{"formula": "ordered LaIn0.5Ga0.5", "sg": "Fm-3m", "case": "(1 1 0) slab, 10.8 Å thick", "xc": "HSE12", "remark": "doubtful: it includes the strain energy of another functional's geometry", "E_surf [J/m²]": 0.9}
{"formula": "B4CO4", "sg": "I-4", "case": "(110) surface, 8.1 Å film", "xc": "GW (G0W0@r2SCAN)", "calculated direct gap Eg,dir [eV]": 7.834}
{"formula": "HgZn3S3Te", "sg": "P3m1", "case": "(11-20) slab, 4.0 Å thick", "xc": "r2SCAN meta-GGA", "E_vac − E_VBM [eV]": 6.2}
{"formula": "Ba2Pt6GaGe", "sg": "R-3m", "case": "neutral Pt interstitial, 30-atom cell, from the pure elements", "xc": "r2SCAN meta-GGA", "ΔEf [eV]": 1.3}